[ωB97M-V/C-PCM//B3LYP-D4 with no outer waters] aqueous complexation reaction [Fe(H₂O)₆]³⁺ + C₇H₅O₂⁻ = [Fe(C₇H₅O₂)(H₂O)₅]²⁺ + H₂O, ligand, in any protonation state: benzoate (remark: the same calculation in ωB97M-V/SMD missed its lab check): lg K for complex formation at 25 °C = 22.9
[PBE0-D3(BJ)/SMD//B3LYP-D4 with 12 explicit outer waters] solution equilibrium [Co(H₂O)₆]^3+ + C₅H₇O₂^- <=> [Co(C₅H₇O₂)(H₂O)₄]^2+ + 2 H₂O with water as the solvent, ligand, in any protonation state: acetylacetonate (remark: the same calculation in ωB97M-V/SMD missed its lab check; the method's mean absolute error on like measurements is 3.3 log units): lg K for complex formation at 25 °C = 19.7
[ωB97M-V/SMD//B3LYP-D4 with no outer waters] reaction [Rh(H₂O)₆]³⁺ + C₆H₅N₃ ⇌ [Rh(C₆H₅N₃)(H₂O)₅]³⁺ + H₂O in aqueous solution, ligand, in any protonation state: benzotriazole (remark: this method missed its lab check; the method's mean absolute error on like measurements is 9.3 log units): lg K for complex formation at 25 °C = 7.0, standard Gibbs free energy of reaction at 25 °C = -39.9 kJ mol⁻¹
[ωB97M-V/C-PCM//B3LYP-D4 with no outer waters] reaction [Sn(C₂H₉N₂)(OH)(H₂O)₃]²⁺ + C₂H₈N₂ ⇌ [Sn(C₂H₈N₂)(C₂H₉N₂)(OH)]²⁺ + 3 H₂O in aqueous solution, ligand, in any protonation state: ethylenediamine (remark: the same calculation in ωB97M-V/SMD missed its lab check): lg K for complex formation at 25 °C = 12.5
[ωB97M-V/SMD//B3LYP-D4 with no outer waters] reaction [Ag(C₃H₄N₂)(OH)] + C₃H₃N₂⁻ ⇌ [Ag(C₃H₃N₂)₂]⁻ + H₂O in aqueous solution, ligand, in any protonation state: imidazole (remark: this method missed its lab check; the method's mean absolute error on like measurements is 9.3 log units): lg K for complex formation at 25 °C = 8.5, standard Gibbs free energy of reaction at 25 °C = -48.6 kJ mol⁻¹
[r2SCAN-D4/SMD//B3LYP-D4 with 12 explicit outer waters] aqueous ligand substitution [CuI(H₂O)₃] + I⁻ → [CuI₂(H₂O)₂]⁻ + H₂O (remark: the same calculation in ωB97M-V/SMD missed its lab check; the method's mean absolute error on like measurements is 2.9 log units): lg K for complex formation at 25 °C = 2.4
[PBE0-D3(BJ)/SMD//B3LYP-D4 with no outer waters] solution equilibrium [Al(H₂O)₆]^3+ + C₂H₄NO₂^- <=> [Al(C₂H₄NO₂)(H₂O)₄]^2+ + 2 H₂O with water as the solvent, ligand, in any protonation state: glycinate (remark: the same calculation in ωB97M-V/SMD missed its lab check; the method's mean absolute error on like measurements is 10.0 log units): lg K for complex formation at 25 °C = 20.4
[r2SCAN-D4/SMD//B3LYP-D4 with no outer waters] the aqueous equilibrium [Ge(H2O)4]²⁺ + C2H4NO2⁻ ⇌ [Ge(C2H5NO2)(OH)(H2O)]⁺ + 2 H2O, ligand, in any protonation state: glycinate (remark: the same calculation in ωB97M-V/SMD missed its lab check; the method's mean absolute error on like measurements is 10.1 log units): lg K for complex formation at 25 °C = 28.0
[PBE0-D3(BJ)/SMD//B3LYP-D4 with 12 explicit outer waters] the aqueous equilibrium [Y(H2O)8]³⁺ + Br⁻ ⇌ [YBr(H2O)7]²⁺ + H2O (remark: the same calculation in ωB97M-V/SMD missed its lab check; the method's mean absolute error on like measurements is 3.3 log units; a species may have a lower form): lg K for complex formation at 25 °C = -1.9
[r2SCAN-D4/SMD//B3LYP-D4 with 12 explicit outer waters] the aqueous equilibrium [V(H2O)6]³⁺ + NO3⁻ ⇌ [V(NO3)(H2O)5]²⁺ + H2O, ligand, in any protonation state: nitrate (remark: the same calculation in ωB97M-V/SMD missed its lab check; the method's mean absolute error on like measurements is 2.9 log units): lg K for complex formation at 25 °C = -3.2
[r2SCAN-D4/SMD//B3LYP-D4 with 12 explicit outer waters] reaction [Zn(H₂O)₆]²⁺ + C₄H₁₃N₃ ⇌ [Zn(C₄H₁₃N₃)(H₂O)₃]²⁺ + 3 H₂O in aqueous solution, ligand, in any protonation state: diethylenetriamine (remark: the same calculation in ωB97M-V/SMD missed its lab check; the method's mean absolute error on like measurements is 2.9 log units): lg K for complex formation at 25 °C = 10.5
[LC-ωPBE-D3(BJ)/SMD//B3LYP-D4 with no outer waters] reaction [Bi(C₃H₄N₂)(H₂O)₇]³⁺ + C₃H₄N₂ ⇌ [Bi(C₃H₄N₂)₂(H₂O)₆]³⁺ + H₂O in aqueous solution, ligand, in any protonation state: pyrazole (remark: the same calculation in ωB97M-V/SMD missed its lab check; the method's mean absolute error on like measurements is 10.4 log units): lg K for complex formation at 25 °C = -0.3
[LC-ωPBE-D3(BJ)/SMD//B3LYP-D4 with no outer waters] aqueous complexation reaction [Cd(C₃H₄N₂)(H₂O)₅]2+ + C₃H₄N₂ = [Cd(C₃H₄N₂)₂(H₂O)₄]2+ + H₂O, ligand, in any protonation state: pyrazole (remark: the same calculation in ωB97M-V/SMD missed its lab check; the method's mean absolute error on like measurements is 10.4 log units): lg K for complex formation at 25 °C = 2.5
[ωB97M-V/SMD//B3LYP-D4 with no outer waters] ligand substitution in water ([Cu(NH₂OH)₂(H₂O)]⁺ + NH₂OH ⇄ [Cu(NH₂OH)₃]⁺ + H₂O), ligand, in any protonation state: hydroxylamine (remark: this method missed its lab check; the method's mean absolute error on like measurements is 9.3 log units): lg K for complex formation at 25 °C = 0.7, standard Gibbs free energy of reaction at 25 °C = -3.9 kJ mol⁻¹
[ωB97M-V/SMD//B3LYP-D4 with 12 explicit outer waters] displacement of one H₂O from aqueous [CeF(H₂O)₇]³⁺ by F⁻ to form [CeF₂(H₂O)₆]²⁺ (remark: this method missed its lab check; the method's mean absolute error on like measurements is 2.5 log units): lg K for complex formation at 25 °C = 8.5, standard Gibbs free energy of reaction at 25 °C = -48.8 kJ mol⁻¹
[ωB97M-V/SMD//B3LYP-D4 with 12 explicit outer waters] the aqueous equilibrium [Fe(CH2N5)(H2O)5]⁺ + CH2N5⁻ ⇌ [Fe(CH2N5)2(H2O)4] + H2O, ligand, in any protonation state: 5-aminotetrazolate (remark: this method missed its lab check; the method's mean absolute error on like measurements is 2.5 log units): lg K for complex formation at 25 °C = 0.2, standard Gibbs free energy of reaction at 25 °C = -1.4 kJ mol⁻¹